formula, case, theory, remark, activation barrier (from the adsorbed state) [eV], transition-state energy (relative to the separated reactants) [eV], reverse barrier (from the adsorbed products) [eV]
"F-covered monoclinic HfO2(-111), 18.3 F atoms/nm²", "ligand transfer F* + NbCl5 → Cl* + NbFCl4, which hands Cl to a top Hf atom (originally bonded to 5 F and 3 O), in-plane supercell area: 1.31 nm2", rev-vdW-DF2//r2SCAN+rVV10, "r2SCAN+rVV10 missed its lab check on barriers; a higher saddle may lie on the way; the starting site has a lower form; the surface is metastable, as it has a lower form", 0.74, 0.21, 0.94